Computed values

According to r2SCAN, interstitial Pd in NbC in Fm-3m (remark: not checked against measurements; it pushes an atom of C off its site) has a solution energy of Pd relative to bulk Pd of 7.06 eV.
According to PBEsol on r²SCAN geometries, an extra Ag atom in organosilicate glass (SiCOH) with CH₂ as a quarter of its bridges (charge state q = 0, lowest-energy site per supercell, averaged over supercells) (remark: not checked against measurements; the glass is a bond-switching model) has a solution energy referenced to bulk Ag of 2.87 eV and an E_sol vs. isolated Ag atom of -0.22 eV.
At the PBEsol on r²SCAN geometries level, Re on Si's site in IrSi in Pnma (remark: not checked against measurements) shows a dissolution energy of Re with elemental bulk Re and Si as reference states of 3.44 eV.
According to RPBE on r²SCAN geometries, Pd substituting for Ni (Pd_Ni) in NiSi₂ in Fm-3m, No. 225 (rich limits from the elemental reference phases or the onset of spontaneous vacancy formation, neglecting secondary compound phases) (remark: not checked against measurements) has a dissolution energy of Pd from bulk Pd (Ni-rich) of 0.65 eV and a dissolution energy of Pd from bulk Pd (Si-rich) of -0.29 eV.
According to optB86b-vdW on r²SCAN geometries, Cd substituting for Ti (Cd_Ti) in TiC in Fm-3m, No. 225 (remark: not checked against measurements) has a dissolution energy of Cd with elemental bulk Cd and Ti as reference states of 7.83 eV.
At the r²SCAN on r²SCAN+rVV10 geometries level, one CO2 molecule in Si₃₀B₈O₇₂ model of borosilicate glass with four B for every 15 Si (min.-energy site, 1 cell, d(center–nearest atom) = 2.8 Å in pristine glass, min. contact d(C···O) = 2.84 Å) (remark: not checked against measurements; the glass is a bond-switching model) shows a gas insertion energy E_ins (w.r.t. the free gas, negative for binding) of -0.23 eV.
According to r²SCAN+rVV10 on r²SCAN geometries, an added silver atom in borosilicate glass with B:Si = 4:15 (charge state q = 0, lowest-energy site per supercell, averaged over supercells) (remark: not checked against measurements; the glass is a bond-switching model) has a solution energy referenced to bulk Ag of 2.64 eV and an E_sol vs. isolated Ag atom of -0.53 eV.
At the DD-PBE0 on r²SCAN geometries level, an extra Fe atom in amorphous Si3N4 (charge -1, Fermi level at mid-gap, mean over cells' lowest sites) (remark: not checked against measurements; a learned potential made the glass; the guest binds to a flaw of the glass in some cells) shows an E_sol vs. isolated Fe atom of -1.74 eV.
According to PBEsol on rescaled r²SCAN geometries, S bound to the Si vacancy in Mo₃Si in Pm-3n, No. 223 (S coordinated by 12 Mo, vacancy formation energy included, S referenced to S₂ gas and removed Si to elemental Si) (remark: not checked against measurements) has a solution energy without ZPE correction of 1.53 eV and a solution energy with zero-point vibrational energy (ZPVE) evaluated at the r2SCAN level of 1.55 eV.
At the optB86b-vdW on r²SCAN geometries level, Zr on Si's site in TaSi2 in P6222 (rich limits set by the pure elements or spontaneous vacancies, ignoring other compounds) (remark: not checked against measurements) shows a dissolution energy of Zr from bulk Zr (Ta-rich) of 1.17 eV and a dissolution energy of Zr from bulk Zr (Si-rich) of 1.85 eV.
At the RPBE on r²SCAN geometries level, Zr on Al's site in Ni2Al3 in P-3m1 (the lowest of the inequivalent sites, rich limits set by the pure elements or spontaneous vacancies, ignoring other compounds) (remark: not checked against measurements) shows a dissolution energy of Zr from bulk Zr (Ni-rich) of 0.05 eV and a dissolution energy of Zr from bulk Zr (Al-rich) of 1.04 eV.
According to RPBE on r²SCAN geometries, interstitial Ag in amorphous Ru₄₆W₂₈N₂₆ (initial guess: largest voids, structure relaxed, mean across sites) (remark: not checked against measurements; a learned potential made the glass; the glass settled further at some sites) has a solution energy referenced to bulk Ag of 1.30 eV.
According to optB86b-vdW on r²SCAN geometries, Au substituting for Ta (Au_Ta) in Ta₂C in P-3m1, No. 164 (rich limits from the elemental reference phases or the onset of spontaneous vacancy formation, neglecting secondary compound phases) (remark: not checked against measurements) has a dissolution energy of Au from bulk Au (Ta-rich) of 3.38 eV and a dissolution energy of Au from bulk Au (C-rich) of 2.39 eV.
At the RPBE on r²SCAN geometries level, Nb substituting for Ta (Nb_Ta) in TaC in Fm-3m, No. 225 (remark: not checked against measurements) shows a dissolution energy of Nb with elemental bulk Nb and Ta as reference states of 0.05 eV.
According to RPBE on rescaled r²SCAN geometries, F bound to the B vacancy in HfB₂ in P6/mmm, No. 191 (F with 3 Hf and 4 B neighbors, incl. vacancy formation, μ_F from HF with H₂ released, μ_B from pure B) (remark: not checked against measurements) has a solution energy without ZPE correction of 5.91 eV and a solution energy with zero-point vibrational energy (ZPVE) evaluated at the r2SCAN level of 5.89 eV.
According to DD-PBE0 on r²SCAN geometries, an extra La atom in densified amorphous SiO₂ (charge state q = 0, lowest-energy site per supercell, averaged over supercells) (remark: not checked against measurements; the glass is a bond-switching model; charge or spin leaves the guest in some cells) has an E_sol vs. isolated La atom of -3.37 eV.